amorphous indium aluminum zinc oxide (In:Al:Zn = 3:1:2 in atomic ratio) with interstitial hydrogen, Fermi level at the conduction band minimum, against ½H2
functional: DD-PBE0
remark: a learned potential made the glass; not checked against measurements
SD of E_form over sites (charge state +1): 0.27 eV
standard deviation σ of the site-resolved formation energies at charge -1 (hydridic H only at charge -1): 0.25 eV

H_i defect in amorphous In-Sn oxide, cation ratio In:Sn = 5:1, Fermi level at the conduction band minimum, against ½H2
functional: r²SCAN
remark: a learned potential made the glass; not checked against measurements; some of its traps are shallow in r2SCAN, and may ionise in a larger cell
SD of E_form over sites (charge state -1): 0.60 eV